Simulation summary

TiB$_2$/β-Ga$_2$O$_3$ (001) Schottky contact
functional: r2SCAN with HSE06 band edges
remark: this method failed its lab check
Schottky barrier to the conduction band: 0.34 eV
Schottky barrier to the valence band: 3.85 eV

Ag/AlGaAs$_2$ (001) Schottky contact
functional: r2SCAN with HSE06 band edges
remark: this method failed a lab check: a barrier's change between two contacts on one III–V crystal; this method failed a lab check: a barrier's change between two nitrides or other such compounds on Si or Ge
Schottky barrier to the conduction band: 1.14 eV
Schottky barrier to the valence band: 0.60 eV